{"formula": "IrSbP", "sg": "P2_1/c, monoclinic", "case": "(001) surface plane, top layer Sb, then P, from the bulk band edges", "xc": "r2SCAN", "E_vac − E_VBM [eV]": 5.08}
{"formula": "SbAs3Se6", "sg": "P2_1/m, monoclinic", "case": "(10-1) surface plane, top layer Se, then As, Se and As, from the bulk band edges", "xc": "r2SCAN+rVV10", "E_vac − E_VBM [eV]": 5.17}